First-principles data

| compound | system | functional | result |
|---|---|---|---|
| second transition state in the aqueous cleavage of the B-N bond of B(OH)2-NHBH2 (a cluster model of boron nitride) by water | 3 further explicit waters, in pure water, associative path; at this point: B-N breaks and 4 H transfers | ωB97M-V/SMD//B3LYP-D4 | Wiberg bond index of the B–N bond to the leaving group 0.62; IAO net charge q(B) of the central atom 0.87 e; IAO atomic charge on the departing N atom -0.85 e |
| B(OH)2-NHSiH3(aq) | dash indicates the target bond, before onset of attack | ωB97M-V/SMD//B3LYP-D4 | Wiberg bond index of the B–N bond to the leaving group 1.04; IAO net charge q(B) of the central atom 0.92 e; IAO atomic charge on the departing N atom -1.04 e; HOMO energy level (E_HOMO) -9.938 eV; orbital energy of the possibly diffuse LUMO 0.649 eV |
| first intermediate in the aqueous cleavage of the B-N bond of B(OH)2-NHB(NH2)2 (a cluster model of boron nitride) by H3PO4 | 3 further explicit waters, etchant at 1 mol/L, associative path; at this point: adduct | ωB97M-V/SMD//B3LYP-D4 | Wiberg bond index of the B–N bond to the leaving group 0.78; IAO net charge q(B) of the central atom 0.84 e; IAO atomic charge on the departing N atom -0.85 e |
| first transition state in the aqueous cleavage of the B-N bond of B(NH2)(OH)-NHB(NH2)2 (a cluster model of boron nitride) by HF with H3O⁺ | 3 further explicit waters, etchant at 1 mol/L, its parts already together, associative path; at this point: B-F forms | ωB97M-V/SMD//B3LYP-D4 | Wiberg bond index of the B–N bond to the leaving group 1.02; IAO net charge q(B) of the central atom 0.86 e; IAO atomic charge on the departing N atom -0.83 e; bond order (Wiberg) of the nascent B–F bond 0.17 |